Computed values

When YScPd4Cu2 in Cmmm is calculated with LDA (remark: doubtful: it includes the strain energy of another functional's geometry), the alloy formation enthalpy from the I4/mmm parent compounds ScPd2Cu and YPd2Cu is 8.724 meV per atom.